HSE06 hybrid DFT run on GaPt2Zr2Sb (110) (I-42d), film 6.6 angstroms in thickness finished: work function = 3.9 eV
rev-vdW-DF2 run on Ta2Hf2S3Se5 (Pm) finished: volume = 22 Å³/atom